Computed values

HSE06@PBE run on monoclinic Mg5Zn2O7 (C2/m, no. 12), +1.5% uniaxial strain along [010] finished: calculated band gap = 4.89 eV
GFN1-xTB (tight binding) run on B4NP3 (R3m) finished: lowest optical phonon at the zone centre (negative if imaginary) = 162.1 cm⁻¹
SevenNet-l3i5 (machine-learned potential) run on monoclinic MgZn7Se8 (Pm, no. 6) finished: formation energy = -0.77 eV per atom
PBE0 run on corundum-type In2S3, +0.8% biaxial strain in the (0001) plane finished: calculated band gap = 1.79 eV; vs measured: unstrained In2S3 (β, I41/amd): band gap 2.0 eV (direct)